Calculated properties

Crystal, Space group, System, Theory, Result, experimental value
PbSnAuSr, Amm2, 1 + 1 superlattice, r²SCAN, enthalpy of formation -0.54 eV/atom, -
palladium (Pd), Im-3m, -, r²SCAN, calculated band gap 0.00 eV, "Pd (phase not stated): band gap 0 eV (a metal, no gap)"